Simulation summary

- a-InGaZnO<sub>4</sub> obtained at a quenching rate of 270 K ps⁻¹, O atom (bonded to 2 In, 1 Ga and 1 Zn; 3.54 Å from the defect) at an O vacancy (charge 0; the missing O was bonded to 2 In and 1 Ga; nearest metals In at 1.7 Å, In at 1.8 Å, Ga at 2.4 Å, Ga at 3.5 Å and In at 3.7 Å): r²SCAN (remark: such values missed their lab check; a learned potential made the glass; includes a lasting rearrangement of the glass) nuclear quadrupole coupling constant C_Q of ¹⁷O 2.55 MHz, η<sub>Q</sub> 0.36
- amorphous In-Ga-Zn-O (In:Ga:Zn = 4:2:3), O atom (bonded to 3 In and 1 Ga at 1.95 to 2.21 Å), defect-free quenched configuration #5: r²SCAN with semicore states (remark: such values missed their lab check; a learned potential made the glass) nuclear quadrupole coupling constant C_Q of ¹⁷O -2.40 MHz
- amorphous In-Ga-Zn-O (In:Ga:Zn = 1:3:2), O atom (bonded to 3 Ga and 1 Zn at 1.88 to 2.22 Å), defect-free quenched configuration #2: HSE06 on r²SCAN geometries (remark: such values missed their lab check; a learned potential made the glass) nuclear quadrupole coupling constant C_Q of ¹⁷O -3.06 MHz
- amorphous In-Ga-Zn-O (In:Ga:Zn = 10:1:1), O atom (bonded to 3 In; 3.79 Å from the defect) at interstitial H (charge -1; as H on metal; nearest metals In at 1.8 Å, In at 2.7 Å, In at 2.7 Å, In at 3.1 Å and In at 3.1 Å): LAK on r²SCAN geometries (remark: such values missed their lab check; a learned potential made the glass; usually not the lowest form at this charge) nuclear quadrupole coupling constant C_Q of ¹⁷O 4.56 MHz
- amorphous In-Ga-Zn-O (In:Ga:Zn = 3:1:1), O atom (bonded to 3 In and 1 Zn; 3.48 Å from the defect) at an O vacancy (charge +2; the missing O was bonded to 2 In and 2 Zn; nearest metals In at 2.2 Å, In at 2.3 Å, Zn at 2.4 Å, Zn at 2.8 Å and Zn at 3.0 Å): LAK on r²SCAN geometries (remark: such values missed their lab check; a learned potential made the glass; the sign means little, as η is near 1) nuclear quadrupole coupling constant C_Q of ¹⁷O -1.24 MHz
- amorphous In-Ga-Zn-O (In:Ga:Zn = 1:1:4), O atom (bonded to 1 In and 3 Zn; 3.44 Å from the defect) at interstitial H (charge +1; as a hydroxyl; nearest metals Zn at 2.4 Å, Ga at 2.5 Å, Zn at 2.7 Å, Zn at 2.7 Å and Zn at 2.7 Å): HSE06 on r²SCAN geometries (remark: such values missed their lab check; a learned potential made the glass; includes a lasting rearrangement of the glass) nuclear quadrupole coupling constant C_Q of ¹⁷O 2.14 MHz